Computed values

crystal  symmetry  case  method  remark  result
AgBC₄N₄  #215  Cr_{B}, 1-in-4 replacement  DFT (PBEsol)  -  net spin magnetization integrated over the cell 3 Bohr magnetons; maximum spin magnetic moment on a single atom 2.209 Bohr magnetons
ordered ScSe₀.₅S₀.₅  #194  Cl_{Se}, 1-in-8 replacement  rev-vdW-DF2  -  density of states within about 0.4 eV of the Fermi energy 0.442 states/eV per atom
Fe₂Ga₃  #164  (0001) face, t_film = 19.5 Å  r2SCAN meta-GGA  -  E_surf 1.76 J/m²
Ru₃Ir  #194  Cu_{Ru}, 1-in-18 replacement  r2SCAN meta-GGA  -  density of states within about 0.4 eV of the Fermi energy 0.846 states/eV per atom
RbTlAu2I4  I222  -  DFT (PBEsol)  -  lowest q = 0 optical phonon frequency ν_opt (minus sign if imaginary) 21.26 cm⁻¹
BaCaCdAsBi  #36  (1 1 0) face, t_film = 8.9 Å  DFT (PBEsol)  -  E_surf 0.72 J/m²
RuNiCu₄Al₆  #99  V_{Al}⁰ (site 6 of 6), relative to the pure elements, supercell of 48 atoms  DFT (PBEsol)  -  defect formation enthalpy ΔH_f 3.54 eV
Pd₅Au₂Te  #139  (1 0 0) face, t_film = 10.2 Å  r2SCAN meta-GGA  -  density of states within about 0.2 eV of the Fermi energy 0.673 states/eV per atom
SnSi₅  #36  Si_{Sn}⁰, silicon-rich, 36 atoms/cell  OFR2  doubtful: it includes the strain energy of another functional's geometry  defect formation enthalpy ΔH_f 0.78 eV
ordered Hf₀.₅Ti₄.₅Ge₃  #149  -  r2SCAN+SOC  -  density of states within about 0.4 eV of the Fermi energy 0.677 states/eV per atom
ordered CaPdAl₂Si₀.₅Ge₀.₅  #38  -  PET-MAD-S 1.6 (machine-learned potential)  -  formation energy from the elements -0.71 eV per atom
YSc₄  #139  Y_{Sc}⁰ (next to 12 Sc), yttrium-rich, 25 atoms/cell  r2SCAN meta-GGA  -  defect formation enthalpy ΔH_f 0.17 eV